| Compound | Case | Method | Remark | Result |
|---|---|---|---|---|
| amorphous 3:2:1 indium-gallium-zinc oxide | In atom (bonded to 4 O; to 5 O without the defect; 2.41 Å from the defect) at an O vacancy with one H 2.0 Å away (charge -1; as H on metal; the missing O was bonded to 3 In and 1 Ga; the metals nearest to the vacant site are Ga at 1.8 Å, In at 1.8 Å, In at 2.2 Å, In at 2.4 Å and Ga at 3.8 Å) | HSE06 on r2SCAN geometries | such values missed their lab check, which had only other elements; a learned potential made the glass; it may ionize in a larger cell; metals trap two of the electrons, and in HSE06 such forms are almost never as stable as charge +1 | quadrupole coupling constant C_Q of ¹¹⁵In 189 MHz |
| amorphous oxide of In and Ga in the atomic ratio 2:1 | In atom (bonded to 6 O; 2.63 Å from the defect) at interstitial H (charge +1; as a hydroxyl; nearest metals In at 2.5 Å, Ga at 2.6 Å, In at 2.6 Å, Ga at 2.8 Å and In at 2.8 Å) | HSE06 on r2SCAN geometries | such values missed their lab check, which had only other elements; a learned potential made the glass; the sign means little, as η is near 1 | quadrupole coupling constant C_Q of ¹¹⁵In 71 MHz |
| amorphous 5:1:6 indium-gallium-zinc oxide | In atom (bonded to 5 O at 2.06 to 2.21 Å), no defects, quench #5 | HSE06 on r2SCAN geometries | such values missed their lab check, which had only other elements; a learned potential made the glass | quadrupole coupling constant C_Q of ¹¹⁵In -144 MHz |
| amorphous oxide of In and Zn in the atomic ratio 1:1 | In atom (bonded to 6 O; 3.43 Å from the defect) at interstitial H (charge -1; as H on metal; nearest metals Zn at 1.7 Å, Zn at 1.7 Å, Zn at 2.1 Å, In at 3.4 Å and Zn at 3.5 Å) | HSE06 on r2SCAN geometries | such values missed their lab check, which had only other elements; a learned potential made the glass; usually not the lowest form at this charge; includes a lasting rearrangement of the glass | quadrupole coupling constant C_Q of ¹¹⁵In 241 MHz |
| amorphous 3:1:1 indium-gallium-zinc oxide | In atom (neighbours O at 2.10, 2.12, 2.16, 2.16, 2.18 and 2.59 Å; nearest metal Zn at 2.90 Å; 2.96 Å from the defect) at interstitial H (charge +1; as a hydroxyl; nearest metals Ga at 2.4 Å, Zn at 2.4 Å, Zn at 2.7 Å, In at 3.0 Å and In at 3.2 Å) | r²SCAN | such values missed their lab check, which had only other elements; a learned potential made the glass | quadrupole coupling constant C_Q of ¹¹⁵In 147 MHz; electric field gradient asymmetry parameter 0.43 |
| amorphous 5:1:3 indium-gallium-zinc oxide | In atom (bonded to 6 O; 3.71 Å from the defect) at interstitial H (charge -1; as H on metal; nearest metals Zn at 1.7 Å, In at 1.9 Å, In at 2.7 Å, In at 3.3 Å and Ga at 3.3 Å) | r²SCAN | such values missed their lab check, which had only other elements; a learned potential made the glass; usually not the lowest form at this charge | quadrupole coupling constant C_Q of ¹¹⁵In 60 MHz; electric field gradient asymmetry parameter 0.30 |
| amorphous oxide of In and Ga in the atomic ratio 3:1 | In atom (bonded to 6 O at 2.07 to 2.35 Å), no defects, quench #5 | r²SCAN | such values missed their lab check, which had only other elements; a learned potential made the glass | quadrupole coupling constant C_Q of ¹¹⁵In -207 MHz; electric field gradient asymmetry parameter 0.89 |
| amorphous 4:1:1 indium-gallium-zinc oxide | In atom (bonded to 4 O at 2.00 to 2.10 Å), no defects, quench #7 | HSE06 on r2SCAN geometries | such values missed their lab check, which had only other elements; a learned potential made the glass | quadrupole coupling constant C_Q of ¹¹⁵In 212 MHz |
| amorphous 1:2:1 indium-gallium-zinc oxide | In atom (bonded to 6 O; to 7 O without the defect; 2.34 Å from the defect) at an O vacancy holding one H (charge +1; as H on metal; the missing O was bonded to 1 In and 2 Ga; nearest metals Ga at 1.8 Å, In at 2.3 Å, Zn at 2.8 Å, Zn at 2.8 Å and Zn at 3.1 Å) | LAK on r2SCAN geometries | such values missed their lab check, which had only other elements; a learned potential made the glass; the sign means little, as η is near 1 | quadrupole coupling constant C_Q of ¹¹⁵In -123 MHz |
| amorphous 10:1:1 indium-gallium-zinc oxide | In atom (bonded to 6 O; 3.36 Å from the defect) at an O vacancy holding one H (charge -1; as H on metal; the missing O was bonded to 4 In; nearest metals In at 2.0 Å, In at 2.0 Å, In at 2.5 Å, In at 2.5 Å and Zn at 3.4 Å) | LAK on r2SCAN geometries | such values missed their lab check, which had only other elements; a learned potential made the glass; it may ionize in a larger cell; metals trap two of the electrons, and in HSE06 such forms are almost never as stable as charge +1 | quadrupole coupling constant C_Q of ¹¹⁵In -179 MHz |
| amorphous oxide of In and Zn in the atomic ratio 1:2 | In atom (bonded to 3 O and 2 H; to 5 O without the defect; 1.82 Å from the defect) at an O vacancy with two H 4.3 Å away (charge 0; as two H on metals; the missing O was bonded to 4 In; the metals nearest to the vacant site are In at 2.2 Å, In at 2.7 Å, In at 2.7 Å, In at 2.9 Å and Zn at 3.0 Å) | r²SCAN | such values missed their lab check, which had only other elements; a learned potential made the glass; includes a lasting rearrangement of the glass | quadrupole coupling constant C_Q of ¹¹⁵In -210 MHz; electric field gradient asymmetry parameter 0.59 |
| amorphous In-Zn oxide (In:Zn = 2:1) | In atom (neighbours O at 2.08, 2.11, 2.17, 2.25 and 2.35 Å; H at 1.81 Å; nearest metal Zn at 3.03 Å; 1.81 Å from the defect) at interstitial H (charge -1; as H on metal; nearest metals In at 1.8 Å, In at 1.8 Å, In at 3.2 Å, In at 3.5 Å and In at 3.6 Å) | r²SCAN | such values missed their lab check, which had only other elements; a learned potential made the glass; usually not the lowest form at this charge; includes a lasting rearrangement of the glass; the sign means little, as η is near 1 | quadrupole coupling constant C_Q of ¹¹⁵In 161 MHz; electric field gradient asymmetry parameter 0.91 |
| amorphous In-Ga oxide (In:Ga = 1:2) | In atom (bonded to 6 O at 2.09 to 2.39 Å), defect-free, quenched sample 4 | r²SCAN | such values missed their lab check, which had only other elements; a learned potential made the glass | quadrupole coupling constant C_Q of ¹¹⁵In 226 MHz; electric field gradient asymmetry parameter 0.54 |
| amorphous In-Zn oxide (In:Zn = 5:1) | In atom (bonded to 6 O; 3.55 Å from the defect) at an O vacancy (charge +2; the missing O was bonded to 3 In; nearest metals In at 2.3 Å, In at 2.5 Å, In at 3.0 Å, In at 3.6 Å and In at 3.7 Å) | LAK on r2SCAN geometries | such values missed their lab check, which had only other elements; a learned potential made the glass; includes a lasting rearrangement of the glass; the sign means little, as η is near 1 | quadrupole coupling constant C_Q of ¹¹⁵In -168 MHz |
| amorphous 2:1:2 indium-gallium-zinc oxide | In atom (bonded to 5 O and 1 H; to 6 O without the defect; 1.97 Å from the defect) at an O vacancy holding one H (charge +1; as H on metal; the missing O was bonded to 2 In and 1 Zn; nearest metals In at 2.0 Å, Zn at 2.1 Å, In at 2.1 Å, Zn at 2.9 Å and Ga at 3.6 Å) | HSE06 on r2SCAN geometries | such values missed their lab check, which had only other elements; a learned potential made the glass | quadrupole coupling constant C_Q of ¹¹⁵In -43 MHz |
| amorphous In-Ga-Zn oxide (In:Ga:Zn = 1:4:1) | In atom (bonded to 6 O; 2.63 Å from the defect) at interstitial H (charge +1; as a hydroxyl; nearest metals Zn at 2.5 Å, Ga at 2.6 Å, In at 2.6 Å, Ga at 2.8 Å and Ga at 2.8 Å) | LAK on r2SCAN geometries | such values missed their lab check, which had only other elements; a learned potential made the glass; includes a lasting rearrangement of the glass | quadrupole coupling constant C_Q of ¹¹⁵In 355 MHz |
| amorphous 2:1:1 indium-gallium-zinc oxide | In atom (bonded to 6 O; 3.15 Å from the defect) at interstitial H (charge -1; as H on metal; nearest metals In at 1.8 Å, In at 1.9 Å, Zn at 2.7 Å, Zn at 3.0 Å and In at 3.2 Å) | HSE06 on r2SCAN geometries | such values missed their lab check, which had only other elements; a learned potential made the glass; usually not the lowest form at this charge | quadrupole coupling constant C_Q of ¹¹⁵In -175 MHz |
| amorphous InGaZnO4 of low density (5.24 g/cm³) | In atom (bonded to 5 O; to 6 O without the defect; 2.57 Å from the defect) at an O vacancy (charge +2; the missing O was bonded to 1 In and 2 Ga; nearest metals Ga at 2.0 Å, In at 2.6 Å, Zn at 2.8 Å, Ga at 2.8 Å and Ga at 3.2 Å) | r²SCAN | such values missed their lab check, which had only other elements; a learned potential made the glass; includes a lasting rearrangement of the glass | quadrupole coupling constant C_Q of ¹¹⁵In 159 MHz; electric field gradient asymmetry parameter 0.36 |
| amorphous 3:1:2 indium-gallium-zinc oxide | In atom (bonded to 6 O; 3.63 Å from the defect) at an O vacancy holding two H (charge 0; as two H on metals; the missing O was bonded to 1 In and 2 Zn; nearest metals Zn at 2.0 Å, In at 2.0 Å, Zn at 2.3 Å, In at 3.2 Å and Ga at 3.5 Å) | HSE06 on r2SCAN geometries | such values missed their lab check, which had only other elements; a learned potential made the glass | quadrupole coupling constant C_Q of ¹¹⁵In -195 MHz |
| amorphous 2:3:1 indium-gallium-zinc oxide | In atom (bonded to 5 O; to 6 O without the defect; 2.54 Å from the defect) at an O vacancy (charge +2; the missing O was bonded to 3 In and 1 Ga; nearest metals In at 2.4 Å, In at 2.4 Å, In at 2.5 Å, Ga at 2.6 Å and Ga at 2.6 Å) | r²SCAN | such values missed their lab check, which had only other elements; a learned potential made the glass; includes a lasting rearrangement of the glass | quadrupole coupling constant C_Q of ¹¹⁵In 232 MHz; electric field gradient asymmetry parameter 0.64 |
| amorphous In-Ga-Zn oxide (In:Ga:Zn = 1:1:2) | In atom (bonded to 5 O; to 6 O without the defect; 2.41 Å from the defect) at an O vacancy (charge +2; the missing O was bonded to 4 In; nearest metals In at 2.3 Å, In at 2.4 Å, In at 2.4 Å, Zn at 2.8 Å and In at 3.3 Å) | HSE06 on r2SCAN geometries | such values missed their lab check, which had only other elements; a learned potential made the glass; includes a lasting rearrangement of the glass | quadrupole coupling constant C_Q of ¹¹⁵In -223 MHz |
| amorphous 1:3:2 indium-gallium-zinc oxide | In atom (bonded to 6 O; 3.99 Å from the defect) at interstitial H (charge -1; as H on metal; nearest metals Zn at 1.7 Å, Zn at 1.7 Å, Ga at 2.6 Å, Ga at 3.0 Å and Zn at 3.6 Å) | LAK on r2SCAN geometries | such values missed their lab check, which had only other elements; a learned potential made the glass; usually not the lowest form at this charge; the sign means little, as η is near 1 | quadrupole coupling constant C_Q of ¹¹⁵In -68 MHz |
| amorphous 4:2:3 indium-gallium-zinc oxide | In atom (bonded to 6 O; 3.84 Å from the defect) at an O vacancy (charge +2; the missing O was bonded to 1 In, 1 Ga and 1 Zn; nearest metals In at 2.3 Å, Zn at 2.7 Å, Zn at 2.7 Å, Ga at 3.2 Å and Ga at 3.4 Å) | HSE06 on r2SCAN geometries | such values missed their lab check, which had only other elements; a learned potential made the glass; includes a lasting rearrangement of the glass | quadrupole coupling constant C_Q of ¹¹⁵In -259 MHz |
| a-In2O3 | In atom (bonded to 5 O; 2.83 Å from the defect) at interstitial H (charge +1; as a hydroxyl; nearest metals In at 2.4 Å, In at 2.7 Å, In at 2.7 Å, In at 2.8 Å and In at 2.8 Å) | LAK on r2SCAN geometries | such values missed their lab check, which had only other elements; a learned potential made the glass | quadrupole coupling constant C_Q of ¹¹⁵In 158 MHz |